First-principles data

HSE06 on r²SCAN geometries gives a Ga atom (bonded to 4 O; 3.65 Å from the defect) at interstitial H (charge -1; as H on metal; nearest metals Zn at 1.6 Å, Zn at 1.7 Å, Ga at 3.0 Å, In at 3.1 Å and Zn at 3.1 Å) in amorphous InGaZnO4 of low density (5.24 g/cm³) (remark: such values missed their lab check; a learned potential made the glass; usually not the lowest form at this charge; includes a lasting rearrangement of the glass; the sign means little, as η is near 1) a C_Q(⁷¹Ga) of -13.6 MHz.